Simulation summary

transition-state theory on HSE06-D3(BJ)//r2SCAN+rVV10 predicts that the reaction O-H* + Hf(MeCp)2Me(OMe) → O-Hf(MeCp)2(OMe)* + CH4 (Hf(MeCp)2Me(OMe) = methoxo(methyl)bis(methylcyclopentadienyl)hafnium) at a full inhibitor layer of acetylacetone (enol) (bound by Hacac + OH* → C5H7O2* + H2O; 3.3 per nm²) on amorphous HfO2 surface with an OH density of 6.7 nm⁻² (1.19 nm² cell, gas at 10 Pa) (remark: not checked against measurements; a higher saddle may lie on the way; a spectator ligand has slipped on or left its metal; a surface atom is drawn up, over an unknown barrier; an unconfirmed saddle; one patch of a glass that a learned potential made; the separated products may be too high; with estimated vibrations) has a log10 of the net rate per site in s⁻¹, ignoring competing reactions (150 °C) of -28.8, a log10 of the net rate per site in s⁻¹, ignoring competing reactions (250 °C) of -24.3 and a log10 of the net rate per site in s⁻¹, ignoring competing reactions (350 °C) of -21.1.

transition-state theory on r2SCAN+rVV10 gives the reaction AlMe3 → C3H8Al* + H* (by C-H scission; AlMe3 = trimethylaluminium) at a full inhibitor layer of butanethiol (bound by BuSH → C4H9S* + ½ H2; 5.7 per nm²), less one molecule per cell, on clean ruthenium (0001) surface (1.57 nm² cell, gas at 10 Pa) (remark: not checked against measurements; assumes that the H is carried off; from a constrained structure, not a true saddle; other bonds change too; the top may be a constrained point on the way into the layer; with estimated vibrations) a log10 of the net rate per site in s⁻¹, ignoring competing reactions (150 °C) of 2.3, a log10 of the net rate per site in s⁻¹, ignoring competing reactions (250 °C) of 1.6 and a log10 of the net rate per site in s⁻¹, ignoring competing reactions (350 °C) of 1.2.

transition-state theory on rev-vdW-DF2//r2SCAN+rVV10 predicts that the reaction N-H* + Ru(EtCp)2 → N-Ru(EtCp)* + EtCpH (Ru(EtCp)2 = bis(ethylcyclopentadienyl)ruthenium) at a full inhibitor layer of dichlorodimethylsilane (bound by SiMe2Cl2 + H* → SiC2H6Cl* + HCl; 2.6 per nm²), less one molecule per cell, on a-Si3N4 with an areal density of 4.3 per nm² for NH2 and 4.3 per nm² for NH (1.16 nm² cell, gas at 10 Pa) (remark: not checked against measurements; its edge-sharing tetrahedra may be unusually reactive; one patch of a glass that a learned potential made; the slab has a lower form; with estimated vibrations) has a log10 of the net rate per site in s⁻¹, ignoring competing reactions (150 °C) of -23.4, a log10 of the net rate per site in s⁻¹, ignoring competing reactions (250 °C) of -19.2 and a log10 of the net rate per site in s⁻¹, ignoring competing reactions (350 °C) of -16.3.

transition-state theory on optB88-vdW//r2SCAN+rVV10 predicts that the reaction Si-H* + SiH3Cl → Si-SiH3* + HCl on Si(100)-(2×1), with one H on each dimer atom (1.18 nm² cell, gas at 10 Pa) (remark: r2SCAN+rVV10 missed its lab check on sticking probabilities; with estimated vibrations) has a log10 of the net rate per site in s⁻¹, ignoring competing reactions (150 °C) of -15.6, a log10 of the net rate per site in s⁻¹, ignoring competing reactions (250 °C) of -12.3, a log10 of the net rate per site in s⁻¹, ignoring competing reactions (350 °C) of -10.0 and a log10 of the net rate per site in s⁻¹, ignoring competing reactions (450 °C) of -8.4.

transition-state theory on ωB97M-V//r2SCAN+rVV10 predicts that the reaction O-H* + Ru(chd)(CO)3 → O-Ru(CO)3(chd·H)* (Ru(chd)(CO)3 = tricarbonyl(1,3-cyclohexadiene)ruthenium) at a full inhibitor layer of acetic acid (bound by AcOH + OH* → C2H3O2* + H2O; 3.4 per nm²), less one molecule per cell, on amorphous SiO2 surface with an OH density of 4.1 nm⁻² (1.45 nm² cell, gas at 10 Pa) (remark: not checked against measurements; an unconfirmed saddle; one patch of a glass that a learned potential made; the product can fall back, so it assumes a further step that takes 1 s; the slab has a lower form; with estimated vibrations) has a log10 of the net rate per site in s⁻¹, ignoring competing reactions (150 °C) of -16.0, a log10 of the net rate per site in s⁻¹, ignoring competing reactions (250 °C) of -15.9 and a log10 of the net rate per site in s⁻¹, ignoring competing reactions (350 °C) of -15.8.

transition-state theory on rev-vdW-DF2//r2SCAN+rVV10 gives the reaction O-H* + Ru(EtCp)2 → O-Ru(EtCp)* + EtCpH (Ru(EtCp)2 = bis(ethylcyclopentadienyl)ruthenium) at a full inhibitor layer of acetic acid (bound by AcOH + OH* → C2H3O2* + H2O; 5.4 per nm²) on amorphous Al2O3 with 7.2 OH per nm² (1.11 nm² cell, gas at 10 Pa) (remark: not checked against measurements; crowded by its periodic images; from a constrained structure, not a true saddle; one patch of a glass that a learned potential made; the final products' energy is unknown; the reference layer relaxed to a lower form; the slab has a lower form; with estimated vibrations) a log10 of the net rate per site in s⁻¹, ignoring competing reactions (150 °C) of -68.1, a log10 of the net rate per site in s⁻¹, ignoring competing reactions (250 °C) of -55.6 and a log10 of the net rate per site in s⁻¹, ignoring competing reactions (350 °C) of -47.0.

transition-state theory on r2SCAN+rVV10 predicts that the reaction Mo(CO)6 → Mo(CO)5* + CO* at a full inhibitor layer of butyl(dimethylamino)dimethylsilane (bound by SiMe2(nBu)(NMe2) → SiC8H20N* + ½ H2; 2.0 per nm²), less one molecule per cell, on clean tungsten (110) surface (1.48 nm² cell, gas at 10 Pa) (remark: not checked against measurements; from a constrained structure, not a true saddle; its electronic state is in doubt; with estimated vibrations) has a log10 of the net rate per site in s⁻¹, ignoring competing reactions (150 °C) of 4.2, a log10 of the net rate per site in s⁻¹, ignoring competing reactions (250 °C) of 4.2 and a log10 of the net rate per site in s⁻¹, ignoring competing reactions (350 °C) of 4.1.

transition-state theory on r2SCAN+rVV10 predicts that the reaction Hf(OtBu)4 → C16H35HfO4* + H* (by C-H scission; Hf(OtBu)4 = tetrakis(tert-butoxo)hafnium) at a full inhibitor layer of butylphosphonic acid (bound by BuPO3H2 → PC4H10O3* + ½ H2; 5.4 per nm²) on bare Cu(111) (1.48 nm² cell, gas at 10 Pa) (remark: not checked against measurements; a surface atom is drawn up, over an unknown barrier; from a constrained structure, not a true saddle; the final products' energy is unknown; with estimated vibrations) has a log10 of the net rate per site in s⁻¹, ignoring competing reactions (150 °C) of -39.8, a log10 of the net rate per site in s⁻¹, ignoring competing reactions (250 °C) of -33.3 and a log10 of the net rate per site in s⁻¹, ignoring competing reactions (350 °C) of -28.8.